Calculated properties

isolated neutral N–Bi diatomic system, lowest of the calculated electronic states by scalar-relativistic r2SCAN → highest occupied molecular orbital energy at a separation of 0.2 Å -2.72 eV, highest occupied molecular orbital energy at a separation of 0.25 Å -2.00 eV, highest occupied molecular orbital energy at a separation of 0.3 Å -2.64 eV, highest occupied molecular orbital energy at a separation of 0.35 Å -2.77 eV, highest occupied molecular orbital energy at a separation of 0.4 Å -2.48 eV, highest occupied molecular orbital energy at a separation of 0.45 Å -2.31 eV